Simulation summary

Compound & Symmetry & System & Method & Remark & Result \\
\hline
Pt2SSe3 & Pm & In substituting for Pt (next to 2 S and 4 Se), 25% In & GFN1-xTB (tight binding) & doubtful: it relaxed to a cell whose proportions differ from the given one's by over 8% & N(E) within ~0.4 eV of E$_{F}$ 0.241 states/eV per atom \\
TiNbRu$_{4}$Al$_{2}$ & R$\bar{3}$m & - & PBE & doubtful & N(E) within ~0.4 eV of E$_{F}$ 0.466 states/eV per atom \\
Co$_{2}$NiCu & C2/m & - & PBE & - & N(E) within ~0.4 eV of E$_{F}$ 1.068 states/eV per atom; spin polarization near the Fermi level -66.07 %; maximum local spin moment 1.582 Bohr magnetons \\
ordered Sn$_{0.1}$Ge$_{0.9}$ & Cm & - & GFN1-xTB (tight binding) & - & N(E) within ~0.4 eV of E$_{F}$ 0.076 states/eV per atom \\
NbWSe$_{3}$Te & P3m1 & - & rVV10 & doubtful: the average over energy may be far from the value at the Fermi level itself, and can even change the other way & N(E) within ~0.4 eV of E$_{F}$ 0.471 states/eV per atom \\
TiNbRu2 & Fm-3m & neutral Nb vacancy, 32-atom cell & rev-vdW-DF2 & - & N(E) within ~0.4 eV of E$_{F}$ 0.555 states/eV per atom \\
Si2Ge5C & P3m1 & neutral C vacancy, 32-atom cell & PBEsol & - & N(E) within ~0.4 eV of E$_{F}$ 0.151 states/eV per atom \\
PbCdSnTe$_{3}$ & P3m1 & neutral tin-on-tellurium antisite (SnTe) (next to 3 Pb and 3 Sn), 24-atom host supercell & r2SCAN & - & N(E) within ~0.4 eV of E$_{F}$ 0.286 states/eV per atom \\
CsCo$_{2}$As$_{2}$ & I4/mmm & substitutional nickel on the cobalt site (NiCo), substitution level 1/10 & PBEsol & - & N(E) within ~0.4 eV of E$_{F}$ 0.614 states/eV per atom \\
delta-titanium(II) hydride & Fm$\bar{3}$m & - & revTPSS & - & N(E) within ~0.4 eV of E$_{F}$ 0.466 states/eV per atom \\
Sn$_{2}$Si$_{4}$C$_{5}$Ge & Cm & - & r2SCAN+SOC & - & N(E) within ~0.4 eV of E$_{F}$ 0.053 states/eV per atom \\
ZrTiN2 & R-3m & O substituting for N (next to 3 Ti and 3 Zr), 1 in 16 & PBE & - & N(E) within ~0.4 eV of E$_{F}$ 0.382 states/eV per atom \\
fluorite-type cobalt disilicide & Fm$\bar{3}$m & - & PBEsol & - & N(E) within ~0.4 eV of E$_{F}$ 0.366 states/eV per atom \\
MoSn$_{3}$S$_{8}$ & R$\bar{3}$m & - & PW91 & - & N(E) within ~0.4 eV of E$_{F}$ 0.484 states/eV per atom \\
ordered Hf$_{0.5}$Zr$_{0.5}$Se$_{1.5}$Te$_{0.5}$ & P3m1 & neutral hafnium vacancy defect (VHf), 24-atom host supercell & revTPSS & - & N(E) within ~0.4 eV of E$_{F}$ 0.232 states/eV per atom \\
VWN2 & Pmm2 & Sn substituting for W, 25% Sn & SCAN & doubtful: the average over energy may be far from the value at the Fermi level itself, and can even change the other way & N(E) within ~0.4 eV of E$_{F}$ 0.371 states/eV per atom \\
Ba$_{2}$CaReS$_{6}$ & I4/m & - & r2SCAN & doubtful: the average over energy may be far from the value at the Fermi level itself, and can even change the other way & N(E) within ~0.4 eV of E$_{F}$ 0.445 states/eV per atom \\
PtSSe & P3m1 & - & GFN1-xTB (tight binding) & - & N(E) within ~0.4 eV of E$_{F}$ 0.285 states/eV per atom \\
Ga$_{3}$NAs$_{2}$ & P3m1 & substitutional silicon on the arsenic site (SiAs) (site 1 of 2), substitution level 1/8 & LDA & - & N(E) within ~0.4 eV of E$_{F}$ 0.134 states/eV per atom \\
Pb$_{2}$CGe & R3m & - & PBEsol & - & N(E) within ~0.4 eV of E$_{F}$ 0.260 states/eV per atom \\
C15 LaIr$_{2}$ & - & - & LDA & - & N(E) within ~0.4 eV of E$_{F}$ 0.721 states/eV per atom \\
orthorhombic PtSi & Pnma & neutral C interstitial, 32-atom cell & PBEsol & - & N(E) within ~0.4 eV of E$_{F}$ 0.269 states/eV per atom \\
BiMoN$_{3}$ & - & substitutional carbon on the nitrogen site (CN) (1-fold site) in a sheet, 6.67% C doping & PBEsol & doubtful & N(E) within ~0.4 eV of E$_{F}$ 0.393 states/eV per atom \\
ordered AgMg$_{0.5}$Zn$_{1.5}$ & Cmcm & - & LDA & - & N(E) within ~0.4 eV of E$_{F}$ 0.208 states/eV per atom \\